Crystal, Space group, Case, Functional, Remark, "Maximum stable charge state, q_max [e]"
anatase titania, #141, Ru interstitial, DFT-HSE06, a lower state may be missing; a further charge may be stable; the guest may have taken a host atom's site; this method missed its lab check, 6